Simulation summary

Task: estimate the r²SCAN+rVV10 result for non-polar orthorhombic (Pbcn) HfO2 with Y on 6.25% of the cation sites, Sc on 6.25% of the cation sites and compensating vacancies on 3.12% of the O sites (stress-free, one quasi-random Hf28Y2Sc2O62 cell) (remark: not checked against measurements).
Answer: min(apc, bpc, cpc) 4.980 angstrom, middle pseudocubic lattice parameter 5.196 angstrom and longest pseudocubic lattice parameter 5.615 angstrom

Task: estimate the DFT-PBEsol result for P21/c ZrO₂ with 6.25% of the cations replaced by Y, charge-balanced by O vacancies at 1.56% site concentration (epitaxially strained to the (001) plane of the polar phase at -3% biaxial strain, in its own lowest-energy orientation, single Zr₃₀Y₂O₆₃ SQS) (remark: not checked against measurements).
Answer: min(apc, bpc, cpc) 4.914 angstrom, middle pseudocubic lattice parameter 5.107 angstrom and longest pseudocubic lattice parameter 5.448 angstrom

Task: estimate the r²SCAN+rVV10 result for silicon-doped ZrO₂, antipolar orthorhombic phase (Pbca), dopant concentration 6.25% of cation sites (epitaxially strained to the (001) plane of the polar phase at +1% biaxial strain, in its own lowest-energy orientation, single Zr₃₀Si₂O₆₄ SQS) (remark: not checked against measurements).
Answer: min(apc, bpc, cpc) 4.961 angstrom, middle pseudocubic lattice parameter 5.099 angstrom and longest pseudocubic lattice parameter 5.359 angstrom

Task: estimate the DFT-r2SCAN result for Hf₀.₅Zr₀.₅O₂ (Pbcn, SG 60) with scandium at 6.25% of cation sites, charge neutrality being kept by oxygen vacancies at 1.56% of oxygen sites (epitaxially strained to the (001) plane of the polar phase at -2% biaxial strain, in its own lowest-energy orientation, single Hf₁₅Zr₁₅Sc₂O₆₃ SQS) (remark: not checked against measurements).
Answer: min(apc, bpc, cpc) 4.950 angstrom, middle pseudocubic lattice parameter 5.152 angstrom and longest pseudocubic lattice parameter 5.740 angstrom

Q: What does DFT-PBEsol give for monoclinic (P21/c) ZrO2 with Ca on 3.12% of the cation sites and compensating vacancies on 1.56% of the O sites (stress-free, one quasi-random Zr31CaO63 cell) (remark: not checked against measurements)?
A: The min(apc, bpc, cpc) is 5.140 angstrom, the middle pseudocubic lattice parameter is 5.213 angstrom and the longest pseudocubic lattice parameter is 5.307 angstrom.

Task: estimate the DFT-PBEsol result for monoclinic (P21/c) HfO2 with Gd on 6.25% of the cation sites and compensating vacancies on 1.56% of the O sites (clamped to the polar phase's (111) plane at +1% biaxial strain, in its own lowest orientation, one quasi-random Hf30Gd2O63 cell) (remark: not checked against measurements; the monoclinic phase is strongly distorted).
Answer: min(apc, bpc, cpc) 5.087 angstrom, middle pseudocubic lattice parameter 5.195 angstrom and longest pseudocubic lattice parameter 5.420 angstrom

Q: What does r²SCAN+rVV10 give for the P21/c monoclinic phase of ZrO₂ with In dopants on 6.25% of cation sites and Ta co-dopants on 6.25% (relaxed lattice parameters and positions (zero stress), one Zr₂₈In₂Ta₂O₆₄ SQS, no configurational averaging) (remark: not checked against measurements)?
A: The min(apc, bpc, cpc) is 5.120 angstrom, the middle pseudocubic lattice parameter is 5.224 angstrom and the longest pseudocubic lattice parameter is 5.283 angstrom.

Task: estimate the DFT-PBEsol result for tetragonal P42/nmc ZrO₂ with La and Nb substituting 6.25% and 6.25% of the cations, respectively (epitaxially strained to the (001) plane of the polar phase at -2% biaxial strain, in its own lowest-energy orientation, single Zr₂₈La₂Nb₂O₆₄ SQS) (remark: not checked against measurements).
Answer: min(apc, bpc, cpc) 4.985 angstrom, middle pseudocubic lattice parameter 5.172 angstrom and longest pseudocubic lattice parameter 5.209 angstrom

Q: What does r²SCAN+rVV10 give for monoclinic (P21/c) ZrO2 with La on 12.5% of the cation sites, Ce on 6.25% of the cation sites and compensating vacancies on 3.12% of the O sites (stress-free, one quasi-random Zr26La4Ce2O62 cell) (remark: not checked against measurements)?
A: The min(apc, bpc, cpc) is 5.227 angstrom, the middle pseudocubic lattice parameter is 5.292 angstrom and the longest pseudocubic lattice parameter is 5.368 angstrom.

Q: What does DFT-r2SCAN give for antipolar orthorhombic (Pbca) Hf0.5Zr0.5O2 with Y on 12.5% of the cation sites, Ge on 6.25% of the cation sites and compensating vacancies on 3.12% of the O sites (stress-free, one quasi-random Hf13Zr13Y4Ge2O62 cell) (remark: not checked against measurements)?
A: The min(apc, bpc, cpc) is 5.058 angstrom, the middle pseudocubic lattice parameter is 5.123 angstrom and the longest pseudocubic lattice parameter is 5.249 angstrom.

Task: estimate the DFT (LDA) result for tetragonal P42/nmc ZrO₂ with Sn substituting 6.25% of the cations (relaxed lattice parameters and positions (zero stress), one Zr₃₀Sn₂O₆₄ SQS, no configurational averaging) (remark: not checked against measurements).
Answer: min(apc, bpc, cpc) 5.033 angstrom, middle pseudocubic lattice parameter 5.036 angstrom and longest pseudocubic lattice parameter 5.122 angstrom

Q: What does DFT-PBEsol give for monoclinic (P21/c) ZrO2 with uncompensated vacancies on 1.56% of the O sites (stress-free, Zr32O63 cell) (remark: not checked against measurements)?
A: The min(apc, bpc, cpc) is 5.126 angstrom, the middle pseudocubic lattice parameter is 5.215 angstrom and the longest pseudocubic lattice parameter is 5.284 angstrom.

Task: estimate the DFT (LDA) result for Sr:ZrO₂ in the antipolar Pbca phase, 3.12 cation% Sr, with compensating V_O on 1.56% of O sites (epitaxially strained to the (111) plane of the polar phase at -1% biaxial strain, in its own lowest-energy orientation, single Zr₃₁SrO₆₃ SQS) (remark: not checked against measurements).
Answer: min(apc, bpc, cpc) 4.986 angstrom, middle pseudocubic lattice parameter 5.041 angstrom and longest pseudocubic lattice parameter 5.202 angstrom

Task: estimate the DFT-HSE06 result for lanthanum- and fluorine-doped tetragonal ZrO₂ (space group P42/nmc) with La on 6.25% of the cation sites and F on 3.12% of the anion sites (relaxed lattice parameters and positions (zero stress), one Zr₃₀La₂O₆₂F₂ SQS, no configurational averaging) (remark: not checked against measurements).
Answer: min(apc, bpc, cpc) 5.116 angstrom, middle pseudocubic lattice parameter 5.131 angstrom and longest pseudocubic lattice parameter 5.240 angstrom

Task: estimate the DFT-PBEsol result for P21/c ZrO₂ with 6.25% of the cations replaced by Cr, charge-balanced by O vacancies at 1.56% site concentration (relaxed lattice parameters and positions (zero stress), one Zr₃₀Cr₂O₆₃ SQS, no configurational averaging) (remark: not checked against measurements).
Answer: min(apc, bpc, cpc) 5.123 angstrom, middle pseudocubic lattice parameter 5.175 angstrom and longest pseudocubic lattice parameter 5.306 angstrom

Q: What does DFT-PBEsol give for antipolar orthorhombic (Pbca) HfO2 with Ce on 6.25% of the cation sites (clamped to the polar phase's (111) plane at -1% biaxial strain, in its own lowest orientation, one quasi-random Hf30Ce2O64 cell) (remark: not checked against measurements)?
A: The min(apc, bpc, cpc) is 5.012 angstrom, the middle pseudocubic lattice parameter is 5.053 angstrom and the longest pseudocubic lattice parameter is 5.217 angstrom.